[r2SCAN+SOC] NbTl2NaSe4 (space group #82): valence-band spin splitting = 19 meV, linear-in-k valence-band spin-splitting parameter = 0.21 eV Å, spin-splitting energy ΔE (CB) = 100 meV
[r2SCAN] FeNbB2 (space group #62): compression modulus = 256 GPa
[r2SCAN] Au2RhLa6 (space group #14): magnetic moment = 0.06 Bohr magnetons per atom
[r2SCAN+rVV10] C14H18N2O5 (space group #2): theoretical smallest direct band-gap energy E_g,dir = 3.10 eV
[r2SCAN+rVV10 shifted to the HSE06 gap] In3MgNa3Br8 (space group #166): lowest photon energy with direct absorption coefficient α_dir ≥ 1 μm⁻¹ = 3.74 eV, theoretical absorption edge offset above E_g = 0.89 eV, lowest photon energy with direct absorption coefficient α_dir ≥ 10 μm⁻¹ = 3.80 eV, absorption coefficient at 589 nm from direct transitions = 0.00 per μm, theoretical maximum power conversion efficiency of a 0.5 μm thick solar cell from direct absorption = 0.3 %
[r2SCAN+rVV10] C16H18NPS2 (space group #2): NN P–S separation = 1.96 Å
[r2SCAN+rVV10] BiNa2Cs4P (space group #187): theoretical band gap = 0.55 eV
[r2SCAN+rVV10] C18H18O6Zn (space group #5): single-crystal elastic constant C46 = 2.0 GPa